Within r2SCAN+U, Cu2La2O5 (Pbam, #55) is found to have a largest atomic moment of 0.59 μB, a magnetisation of 0.00 T and a lead of parallel spins over the best other order of -161 meV per magnetic atom.
The (001) surface of TlFe(CO3)(TeO3) (P1) was studied in r2SCAN+U+rVV10, where its surface energy equals 0.3 J/m2.
Within r²SCAN, B4Ba2O11Sc2 (C2/c, #15) is found to have a shear modulus of 40 GPa and a Young's modulus of 107 GPa.
Li2SiTe2Se (Cmc21) was studied in r²SCAN, where its magnetic moment equals 0.0 μB/atom.
Within r2SCAN+rVV10, NNbO7Rb4Sr2Zr (P1, #1) is found to have a shear modulus of 15 GPa and a Young's modulus of 40 GPa.
Within r²SCAN, B2CaHg3Pt6 (P6/mmm, #191) is found to have a magnetic moment of 0.0 μB/atom.
YHfPd6 (R-3m) was studied in r²SCAN, where its magnetic moment equals 0.0 μB/atom.
The (01-13) surface of Y4Cu2Te3 (P-3m1) was studied in r²SCAN, where its surface energy equals 0.7 J/m2.
GeY (I41/amd, #141) was studied in r²SCAN, where its density equals 5.87 g/cm³, its energy above competing phases equals 29 meV/atom, its cohesive energy equals 4.95 eV/atom and its states at Fermi level equals 0.65 per eV per atom.
TaW2MoN6 (Cmcm) was studied in PBEsol, where its bulk modulus equals 260 GPa.
the Cd6STe5(10-10) surface (P31m, #157) was studied in r2SCAN+rVV10, where its ionization potential equals 5.7 eV.
ordered Bi2Te1.5Se1.5 (R3m, #160) was studied in HSE06+D3, where its magnetic moment equals 0.0 μB/atom.
Within r²SCAN, Be3CoMn2 (P63/mmc, #194) is found to have a formation energy of -0.2 eV/atom.
Ge7HfO16 (P2, #3) was studied in r²SCAN, where its bulk modulus equals 15 GPa.
Ta3W12MoN24 (P-31m) was studied in PBEsol, where its magnetic moment equals 0.0 μB/atom.
the anti-CdCl2-type Cs2O(0001) surface was studied in band alignment in G0W0 (on r2SCAN's bands), where its ionisation energy by G0W0 equals 2.49 eV.